First-principles data

Q: What does DFT-r2SCAN give for an In atom (neighbours O at 2.08, 2.11, 2.17, 2.25 and 2.35 Å; H at 1.81 Å; nearest metal Zn at 3.03 Å; 1.81 Å from the defect) at interstitial H (charge -1; as H on metal; nearest metals In at 1.8 Å, In at 1.8 Å, In at 3.2 Å, In at 3.5 Å and In at 3.6 Å) in amorphous In-Zn-O with In:Zn = 2:1 (remark: not checked against measurements; a learned potential made the glass; usually not the lowest form at this charge; includes a lasting rearrangement of the glass; without the cell's charged background, about 0.2 eV higher per unit of positive charge; with the core hole its sign may differ)?
A: The initial-state In 1s core-level binding energy shift relative to the In average in the defect-free film is -0.15 eV and the initial-state In 1s core-level binding energy shift relative to the same atom in the defect-free structure is 0.16 eV.

Q: What does DFT-r2SCAN give for an In atom (bonded to 5 O; to 6 O without the defect; 2.14 Å from the defect) at an O vacancy (charge 0; the missing O was bonded to 3 In and 1 Ga; nearest metals In at 1.9 Å, In at 2.1 Å, In at 2.4 Å, Ga at 2.4 Å and Ga at 3.7 Å) in amorphous indium gallium zinc oxide with an atomic ratio of In:Ga:Zn = 3:2:1 (remark: not checked against measurements; a learned potential made the glass; it may ionize in a larger cell; with the core hole its sign may differ)?
A: The initial-state In 1s core-level binding energy shift relative to the In average in the defect-free film is 0.08 eV and the initial-state In 1s core-level binding energy shift relative to the same atom in the defect-free structure is 0.29 eV.

Q: What does DFT-r2SCAN give for an In atom (bonded to 5 O and 1 H; to 6 O without the defect; 1.91 Å from the defect) at an O vacancy holding one H (charge -1; as H on metal; the missing O was bonded to 2 In and 2 Zn; nearest metals Zn at 1.9 Å, In at 2.1 Å, Zn at 2.7 Å, In at 3.0 Å and Ga at 3.2 Å) in amorphous indium gallium zinc oxide with an atomic ratio of In:Ga:Zn = 1:1:2 (remark: not checked against measurements; a learned potential made the glass; metals trap two of the electrons, and in HSE06 such forms are almost never as stable as charge +1; without the cell's charged background, about 0.2 eV higher per unit of positive charge; with the core hole its sign may differ)?
A: The initial-state In 1s core-level binding energy shift relative to the In average in the defect-free film is 0.46 eV and the initial-state In 1s core-level binding energy shift relative to the same atom in the defect-free structure is 0.30 eV.

Q: What does DFT-r2SCAN give for an In atom (bonded to 5 O; 2.64 Å from the defect) at interstitial H (charge +1; as a hydroxyl; nearest metals In at 2.6 Å, In at 2.6 Å, In at 2.6 Å, In at 2.8 Å and Zn at 2.8 Å) in amorphous In-Zn oxide (In:Zn = 5:1) (remark: not checked against measurements; a learned potential made the glass; includes a lasting rearrangement of the glass; without the cell's charged background, about 0.2 eV higher per unit of positive charge; with the core hole its sign may differ)?
A: The initial-state In 1s core-level binding energy shift relative to the In average in the defect-free film is -0.06 eV and the initial-state In 1s core-level binding energy shift relative to the same atom in the defect-free structure is 0.09 eV.